Computed values

Crystal; Symmetry; Theory; Remark; a-axis phonon-limited resistivity at 295 K [μΩ-cm]; b-axis phonon-limited resistivity at 295 K [μΩ-cm]; c-axis phonon-limited resistivity at 295 K [μΩ-cm]; Directionally averaged electron-phonon resistivity at 295 K [μΩ-cm]
LuCu2; No. 74; PBEsol + Boltzmann transport; the same calculation in r2SCAN missed its lab check; 12.2; 19.1; 24.3; 17.1